LiYP4O12 (C2/c): calculated and measured properties

Density: measured: 3.106 g/cm³ (single crystal, 298 K, single-crystal X-ray diffraction) | calculated: r²SCAN+rVV10 3.11 g/cm³; r2SCAN meta-GGA 3.09 g/cm³